Computed values

gaseous WFCl, name: chlorofluorotungsten; binary-encounter-Bethe (BEB) theory on G0W0 levels//ωB97X-D3(BJ) (remark: not checked against measurements; a ground state's spin is unsure); peak value of the total electron ionisation cross-section Q_ion: 10.0 Å²; electron energy E_max at peak ionization cross section: 72 eV